## Sb2Te3 [R-3m], sheet, 1 layer
PBE+D3 results
electron affinity: 4.1 eV

## Hf2ZrTiS8, sheet
DFT (r2SCAN) results
formation energy: -1.7 eV per atom

## HfS2, neutral Hf vacancy in a sheet, 36-atom cell
hybrid DFT (HSE06) results
remark: doubtful: the step to a band edge, which was taken from another method's bands, may not hold here
work function: 6.8 eV

## CsRbAu2Se2 [Amm2]
DFT (PBE) results
hole mass (harmonic mean over directions): 0.861 m_e

## InGa2AlO6 [R3], neutral Al-on-In antisite, 40-atom cell, from the pure elements
MACE-MPA-0+D3(BJ) (machine-learned potential) results
formation energy: -3.3 eV

## hafnium trisulphide [P2₁/m, No. 11], atomically thin sheet, 2-layer slab
DFT (PBEsol) results
ionization potential: 5.9 eV

## MgCd [Amm2]
DFT (PBEsol) results
density of states within about 0.4 eV of the Fermi level: 0.273 states/eV per atom
Drude plasma energy (mean over directions): 5.432 eV
resistivity times mean free path, ρλ (mean over directions): 15.42 10⁻¹⁶ Ω m²

## YGa3 [P63/mmc], (0001) surface, 6.8 Å film
DFT (PBEsol) results
remark: doubtful
density of states within about 0.2 eV of the Fermi level: 0.420 states/eV per atom

## SnAu₂Ag₄In₅ [Cm, No. 8]
DFT (r2SCAN) results
formation energy: 0.0 eV per atom

## ordered Al₀.₅In₀.₅N [R3m, No. 160]
rev-vdW-DF2 results
hole mass (harmonic mean over directions): 0.352 m_e

## Si3GeO8 [P1]
DFT (PBEsol) results
highest zone-centre vibration of the computed cell: 1158 cm⁻¹
energy of mixing from SiO2 and GeO2 in the P1 structure: 5.347 meV/atom

## cassiterite (tin(IV) oxide), (100) surface plane, thickness t = 7.2 Å
PBE+D3 results
electron affinity: 6.9 eV
lab value: SnO2 (P42/mnm): electron affinity = 4.8 eV

## SnGe₂SeTe₂ [P3m1, No. 156], sulfur dopant on a selenium site, 1 out of 4
PW91 results
remark: doubtful: it includes the strain energy of another functional's geometry
substitution energy: 0.1 eV

## CdSnSb₂ [P3m1, No. 156], (11-20) surface plane, thickness t = 4.6 Å
DFT (PBEsol) results
electron affinity: 4.1 eV

## orthorhombic palladium monogermanide, (010) surface plane, thickness t = 5.3 Å
DFT (PBE) results
work function: 4.5 eV

## YPdGe [F-43m, No. 216], (110) surface plane, thickness t = 9.1 Å
DFT (r2SCAN) results
remark: doubtful
density of states within about 0.2 eV of the Fermi level: 0.409 states/eV per atom